DFT results

Compound, Space group, Case, Method, Result
RbAlBiH, R3m, -, r2SCAN, effective mass of electrons 0.08 m_e
Sr2VNbO6, C2/m, no spin, v2-sregTM, electronic density of states near the Fermi level (within about 0.4 eV) 0.373 states/eV per atom